Calculated properties

Task: estimate the r²SCAN result for tetragonal MnFeAl (P4/nmm) (remark: doubtful: it relaxed to a cell whose proportions differ from the given one's by over 8%).
Answer: N(E) within ~0.2 eV of EF 0.587 states/eV per atom, spin polarization near EF 9.16 % and largest single-site spin moment (m_max) 2.593 μB

Q: What does PBEsol give for rhombohedral Al₅N₄Sb (R3m)?
A: The N(E) within ~0.2 eV of EF is 0.097 states/eV per atom.

Task: estimate the HSE06 result for cubic Mn₃Si (trimanganese silicide) (Pm3̄m) (in the Mn₃Ge lattice).
Answer: N(E) within ~0.2 eV of EF 0.556 states/eV per atom, spin polarization near EF -49.72 % and largest single-site spin moment (m_max) 4.333 μB
In the lab, unstrained Mn3Si (DO3, Fm-3m) shows an ordered moment of 1.7 μB (for Mn, B site, neutron diffraction).

Task: estimate the r²SCAN result for Ru3As2 (P-3m1).
Answer: N(E) within ~0.2 eV of EF 0.568 states/eV per atom

Task: estimate the rVV10 result for monoclinic ZrSnS₂Se₂ (Cm).
Answer: N(E) within ~0.2 eV of EF 0.234 states/eV per atom, polycrystalline shear modulus in the Voigt-Reuss-Hill approximation 14.03 GPa, aggregate Young's modulus Y (VRH) 35.68 GPa and Poisson's ratio (Hill) 0.272

Task: estimate the r²SCAN+rVV10 result for TiPtIn (P63/mmc).
Answer: N(E) within ~0.2 eV of EF 0.617 states/eV per atom

Task: estimate the r²SCAN+SOC result for rhombohedral PdPt₂Sb₂ (R3̄m) (uniaxial strain ε = -2% along [11̄00]).
Answer: N(E) within ~0.2 eV of EF 0.366 states/eV per atom

Task: estimate the LDA (VWN) result for cubic CoN (cobalt mononitride) (F4̄3m).
Answer: N(E) within ~0.2 eV of EF 0.716 states/eV per atom and average Fermi velocity 5.013 10⁵ m/s

Q: What does r²SCAN-L give for tetragonal Zr₆WPt (I4/mmm)?
A: The N(E) within ~0.2 eV of EF is 1.148 states/eV per atom.

Q: What does r²SCAN give for gamma-CuTi-type TiAg?
A: The N(E) within ~0.2 eV of EF is 0.404 states/eV per atom and the average Fermi velocity is 4.530 10⁵ m/s.

Task: estimate the rev-vdW-DF2 result for Hf3Zr (Pm-3m).
Answer: N(E) within ~0.2 eV of EF 1.431 states/eV per atom and average Fermi velocity 4.085 10⁵ m/s

Q: What does r²SCAN give for Au3In (Pmm2) (on the lattice of Au3Ag)?
A: The N(E) within ~0.2 eV of EF is 0.319 states/eV per atom, the average Fermi velocity is 10.06 10⁵ m/s, the free-carrier plasma energy averaged over all directions is 7.886 eV and the product of resistivity and electron mean free path, averaged over directions is 9.438 10⁻¹⁶ Ω m².

Q: What does HISS+SOC give for orthorhombic NbPt₂Cu (Pmmm) (in the WPt₂Cu lattice)?
A: The N(E) within ~0.2 eV of EF is 0.357 states/eV per atom and the average Fermi velocity is 7.921 10⁵ m/s.

Task: estimate the PBEsol result for hexagonal ZrLiSi (P6̄m2).
Answer: N(E) within ~0.2 eV of EF 0.640 states/eV per atom, average Fermi velocity 2.645 10⁵ m/s, polycrystalline shear modulus in the Voigt-Reuss-Hill approximation 75.96 GPa, aggregate Young's modulus Y (VRH) 183.7 GPa, elastic constant C11 204.5 GPa and elastic constant C12 39.14 GPa

Q: What does r²SCAN give for tetragonal FeP (iron monophosphide) (I4₁md)?
A: The N(E) within ~0.2 eV of EF is 0.345 states/eV per atom, the average Fermi velocity is 4.639 10⁵ m/s, the spin polarization near EF is -1.60 % and the largest single-site spin moment (m_max) is 1.547 μB.
As measured, FeP (MnP type, Pnma) has an ordered moment of 0.41 μB (for Fe, double-helix order).

Task: estimate the HSE06 result for tetragonal LaCuAl₅ (P4/mmm).
Answer: N(E) within ~0.2 eV of EF 0.288 states/eV per atom

Q: What does HSE06 give for tetragonal LaTi₂InC (P4/mmm) (remark: doubtful: the cells may be in different spin or electronic states, so their differences needn't come from the stated change)?
A: The N(E) within ~0.2 eV of EF is 0.415 states/eV per atom.

Q: What does LDA give for SnGe (F-43m)?
A: The N(E) within ~0.2 eV of EF is 0.043 states/eV per atom.

Task: estimate the LDA result for trigonal V₃S₂Se₄ (P3̄m1).
Answer: N(E) within ~0.2 eV of EF 0.728 states/eV per atom, spin polarization near EF 4.13 % and largest single-site spin moment (m_max) 0.554 μB

Q: What does r²SCAN give for cubic HfNiBi (F4̄3m) (-1.5% (110) biaxial strain)?
A: The N(E) within ~0.2 eV of EF is 0.552 states/eV per atom, the average Fermi velocity is 5.053 10⁵ m/s, the E_strain is 4.517 meV atom⁻¹ and the mean in-plane stress σ∥ (positive = tensile) is -2.467 GPa.

Task: estimate the vdW-DF-C09 result for ScNi2Si2 (I4/mmm).
Answer: N(E) within ~0.2 eV of EF 0.722 states/eV per atom

Q: What does LDA give for hexagonal Rh₃Zn (P6₃/mmc) (in the Cu₃Zn lattice)?
A: The N(E) within ~0.2 eV of EF is 1.045 states/eV per atom.

Q: What does SOGGA give for Ti2Cr (Cmcm) (-0.5% biaxial strain in the (001) plane)?
A: The N(E) within ~0.2 eV of EF is 1.418 states/eV per atom, the E_strain is 0.261 meV atom⁻¹ and the mean in-plane stress σ∥ (positive = tensile) is -0.927 GPa.

Q: What does LAK give for hexagonal Rb₂AgAuTe₂ (P6̄m2) (in the K₂AgAuTe₂ lattice)?
A: The N(E) within ~0.2 eV of EF is 0.031 states/eV per atom.